bare MgO(100), surface Mg atom (bonded to 5 O, and to N of the adsorbate; 0.2 Å above the adsorbate-free surface's top heavy atom; one of 3 alike) beside intact adsorbed Ti(NMe2)4, coverage 0.71 per nm²; PBEsol ΔSCF on r2SCAN+rVV10 geometries (remark: its lab check passed, but had no case like this; its calibration, in a metal, may not carry over); core-level Mg 2p3/2 binding energy (from the vacuum level of the adsorbate-free surface, calibrated to one measured line): 53.35 eV